Calculated properties

optB88-vdW gives a neutral Pb vacancy (site 2 of 4) in Pb4Sn4S7Se (space group Pm) (32-atom cell, from the pure elements) (remark: doubtful: it includes the strain energy of another functional's geometry) a formation energy of 1.53 eV.

r2SCAN+SOC gives the (1 1 0) surface plane of Hf4ZrC5 (space group I4/mmm) (film thickness 6.9 Å) an E_vac − E_F of 3.79 eV.

r²SCAN gives a neutral Y vacancy defect (3-fold site) in Y5Ga2Sn (space group Fmmm) (32-atom host supercell, chemical potentials taken from the elemental phases) a formation energy of 2.21 eV.

GGA-PBEsol gives Ag3AuSn (space group Cm) a density of 11.88 g/cm³, a mean nearest-neighbour (NN) spacing of 2.865 Å, a mean Ag–neighbor distance (12 nearest neighbors) of 2.934 Å and a mean Au–neighbor distance (12 nearest neighbors) of 2.934 Å.

r²SCAN gives a Zn-on-Al substitution in Ti4Al3 (space group Cmmm) (on 1 of 12 sublattice sites) a unit-cell parameter a of 5.129 Å, a b-axis length of 8.899 Å, a c of 4.932 Å, an average of the 12 shortest interatomic distances from the doping site of 2.770 Å and a ΔV/V (per-atom volumes) of -0.525 %.

r²SCAN gives a neutral Ir vacancy defect in Ba2IrPtGe (space group P4/nmm) (30 atoms/cell) a density of states within about 0.4 eV of the Fermi energy of 0.413 states/eV per atom.

HSE06+D3(BJ) predicts that a Se-on-S substitution (site 2 of 4) in HfZr3S8 (space group P2/m) (on 1 of 24 sublattice sites) has a calculated max. energy gap near E_F of 1.353 eV and a calculated energy separation between the highest filled and lowest empty states of 1.353 eV.

MVS gives an Al-on-Ga substitution (next to 1 Ga, 1 S and 2 Te) in a sheet of Ga3TeSeS (with 8.33% aluminum) (remark: doubtful) an ionisation energy of 5.94 eV.

HSE gives K2LiAlH6 (space group Fm-3m) a longitudinal wave speed c_L in a polycrystal of 6.274 km s⁻¹, a v_t (polycrystal) of 3.910 km s⁻¹ and a Θ_D (elastic) of 563.4 K.

GGA-PBEsol gives Sc8RuCu2 (space group P-1) a density of states within about 0.4 eV of the Fermi energy of 0.842 states/eV per atom.

HSE gives the (100) surface of Ta2WB2 (space group P4/mbm) (12.1 Å film) an E_vac − E_F of 4.25 eV.

HSE gives a Sn-on-Ru substitution (site 2 of 2) in 6H-barium ruthenate (space group P63/mmc) (on 1 of 6 sublattice sites) a substitution energy E_sub of -1.19 eV.